4H-SiC (space group P63mc), C on Si's site next to interstitial C, 4H polytype, charge +1, spin 1/2, on the quasi-cubic site of Si, about Cs symmetry, nucleus: Si with 4 C at 1.86 to 1.89 Å, 2.6 Å from the atom with the most spin, mean of 2 alike by DD-PBE0 on HSE06 geometries (remark: the isotropic part lacks core polarization) -> ²⁹Si a_iso -52.2 MHz, b(²⁹Si) (A∥ = a + 2b) -2.86 MHz
diamond cubic elemental silicon (space group Fd-3m), Na interstitial adjacent to a substitutional Au dopant, charge +1, spin 1/2, about Cs symmetry, nucleus: Si with 4 Si at 2.35 to 2.44 Å and 1 Na at 2.79 Å, 4.55 Å from the atom with the most spin, mean of 2 alike by PBEsol on HSE06 geometries (remark: the ground state is unsure; the isotropic part lacks core polarization) -> ²⁹Si a_iso -8.64 MHz, b(²⁹Si) (A∥ = a + 2b) -2.47 MHz